When an O vacancy holding two H in amorphous InGaZnO4 of low density (5.24 g/cm³) (mean over sites) is calculated with r2SCAN + transition-state theory (remark: a learned potential made the glass; not checked against measurements), the log10 of the lowest-barrier hop's rate per second (charge 0, H moves among the metals, at 100 °C) is 2.6, the log10 of the lowest-barrier hop's rate per second (charge 0, H moves among the metals, at 250 °C) is 5.6 and the log10 of the lowest-barrier hop's rate per second (charge 0, H moves among the metals, at 400 °C) is 7.2.